1. Si3N4 on Si(001), N atom (bonded to 1 H at 1.01 Å and 2 Si at 1.72 to 1.74 Å; bonded to the added H; 4.5 Å into the amorphous Si3N4 from the interface) at interstitial H (charge +1; 4.2 Å into the amorphous Si3N4 from the interface) in a stack: HSE06 ΔSCF (remark: atoms' shifts narrowly missed their lab check; one small model of the interface) core-level N 1s binding-energy shift (relative to the same atom without the defect) 0.61 eV